Calculated properties

lanthanum copper bismuth antimonide (La₃Cu₃Bi₂Sb₂) (space group No. 199), (211) face by DFT (r2SCAN) (remark: may be polar) → surface energy σ 0.97 J/m^2
TlBaLaSc2Se2S4 (space group Cc), (11-1) surface by DFT (r2SCAN) → surface energy σ 0.48 J/m^2
Sc2Cu3Zn8Al6 (space group R-3m), (10-11) surface by DFT-PBEsol → surface energy σ 1.23 J/m^2
tantalum tungsten boride (TaW₂B) (space group No. 59), (110) face by DFT (r2SCAN) → surface energy σ 3.46 J/m^2
lutetium aluminum oxide (LuAlO₃) (space group No. 206), (100) face by DFT (r2SCAN) (remark: may be polar) → surface energy σ 2.28 J/m^2
ZnBe2V2O8 (space group P-3), (0001) surface by DFT (r2SCAN) → surface energy σ 0.68 J/m^2
CrVON (space group No. 25), (101) face by DFT (r2SCAN) → surface energy σ 1.33 J/m^2
potassium manganese iron oxide (K₂Mn₃Fe₂O₁₀) (space group No. 12), (001) face by r2SCAN+U → surface energy σ 0.44 J/m^2
BaSrV2O6 (space group P63/mmc), (10-12) surface by DFT (r2SCAN) (remark: perhaps lowered by a distortion) → surface energy σ 0.85 J/m^2
intermetallic In₄Bi₃ (space group No. 220), (100) face by DFT (r2SCAN) (remark: perhaps lowered by a distortion) → surface energy σ 0.36 J/m^2
MgMnB₂₄C₄ (space group No. 44), (100) face by DFT (r2SCAN) → surface energy σ 2.74 J/m^2
tantalum niobium nitride (TaNbN₂) (space group No. 174), (112̄4) face by DFT (r2SCAN) → surface energy σ 2.62 J/m^2
Cd₃SiAs₆ (space group No. 34), (010) face by r2SCAN+rVV10 → surface energy σ 0.48 J/m^2
palladium tin sulfide (PdSnS₄) (space group No. 166), (0001) face by r2SCAN+rVV10 → surface energy σ 0.16 J/m^2
GeTe₂ (space group No. 122), (103) face by DFT (r2SCAN) → surface energy σ 0.28 J/m^2
lanthanum telluride (LaTe₃) (space group No. 63), (010) face by DFT (r2SCAN) → surface energy σ 0.05 J/m^2